crystal & space group & case & functional & remark & fault energy [mJ/m²] \\
\hline
hexagonal CSi & P6$_3$mc & IDB* inversion domain boundary on (10-10) & PBEsol on r²SCAN geometries & not checked against measurements & 478 \\